{"compound": "aqueous-phase Si–N bond breaking by HF in silicon nitride modeled by the SiF3-NHSiH3 cluster", "system": "2 further explicit waters, etchant at 1 mol/L, associative path", "method": "DLPNO-CCSD(T)/CBS//B3LYP-D4 plus ωB97M-V/SMD solvation", "remark": "this method missed its lab check; no saddle was found, so a constrained structure stands in for it", "ΔG(TS4) vs. separated reactants (Si–N cleavage, 25 °C) [kJ/mol]": 2.0}
{"compound": "aqueous cleavage of the Si-H bond of SiF3-H by HF2⁻ with NH4⁺", "system": "3 further explicit waters, etchant at 1 mol/L, its parts already together, associative path", "method": "LC-ωPBE-D3(BJ)/SMD//B3LYP-D4", "remark": "this method missed its lab check; no saddle was found, so a constrained structure stands in for it", "free energy of TS1 (Si–O formation with H transfer) relative to the isolated reactants at 25 °C [kJ/mol]": 33.1}
{"compound": "aqueous-phase oxidation of In(OH)2(H2O)-AsH2 (a model cluster for InAs) with H2O2 at the In-As bond", "system": "6 further explicit waters, etchant at 1 mol/L, multistep oxidation", "method": "ωB97M-V/C-PCM//B3LYP-D4", "remark": "this method missed its lab check; probably too high, as this functional overestimates saddles with a long O-O bond; the metal has fewer neighbors than in many solids, so may react far more easily than its film; the metal may hold too few waters; ωB97M-V's barriers on metals are below measured ones", "activation free energy at 25 °C (largest rise from the reactants or any earlier minimum) [kJ/mol]": 115.4, "log10 of the per-bond transition state theory rate in s⁻¹ at 25 °C in 1 M etchant": -7.4}
{"compound": "SiH3SiHSiH3 adsorbed on Si-terminated MnP-type RhSi(011) (axes b < a < c) precovered with 8.8 Cl per nm²", "system": "1.58 nm² cell", "method": "r2SCAN+rVV10//rev-vdW-DF2", "remark": "the same calculation in rev-vdW-DF2 missed its lab check on clean surfaces; an adsorbed state may be short-lived; an adsorbate has partly split", "shift in adsorption energy vs. the clean surface (positive if weaker) [eV]": 0.29}